1. hydroxylated monoclinic ZrO2(-111), with 4.5 bridging OH per nm², carrying the product of Ru(chd)(CO)3 → Ru(chd)(CO)2* + CO, H2 adsorbed, 1.33 nm² cell: r2SCAN+rVV10 shortest distance from the molecule's H to the surface's Zr 3.35 Å, net Bader charge of the adsorbed molecule 0.00 e